{"formula": "gaseous TaH2", "case": "name: tantalum dihydride", "xc": "ωB97M-V//ωB97X-D3(BJ)", "remark": "a ground state's spin is unsure", "Ta-centred 6s character of the orbital holding the additional electron in the structurally relaxed anion [%]": 48, "Ta-centred 5d character of the orbital holding the additional electron in the structurally relaxed anion [%]": 35, "contribution from outside the free atoms' occupied shells to the extra electron's orbital in the optimised anion [%]": 13, "r_rms (added-electron orbital, anion at its optimized geometry) [Å]": 2.2}
{"formula": "gaseous TaCl(OH)", "case": "name: chloro(hydroxo)tantalum", "xc": "ωB97M-V//ωB97X-D3(BJ)", "remark": "a ground state's spin is unsure", "Ta-centred 6s character of the orbital holding the additional electron in the structurally relaxed anion [%]": 67, "Ta-centred 5d character of the orbital holding the additional electron in the structurally relaxed anion [%]": 26, "contribution from outside the free atoms' occupied shells to the extra electron's orbital in the optimised anion [%]": 6, "r_rms (added-electron orbital, anion at its optimized geometry) [Å]": 2.3}